[ωB97X-D3(BJ)] the reactant complex of the gas-phase protolysis WCl5 + CH3CH2OH → W(CH3CH2O)Cl4 + HCl, doublet: W–Cl distance (bond broken in the reaction) = 2.33 Å, Mayer bond index of the W-Cl bond that the reaction cleaves = 1.01, H–O distance (bond broken in the reaction) = 0.97 Å, Mayer bond index of the H-O bond that the reaction cleaves = 0.92, separation of the tungsten and oxygen atoms between which the reaction forms a bond = 2.20 Å, W-O Mayer bond order (bond formed by the reaction) = 0.40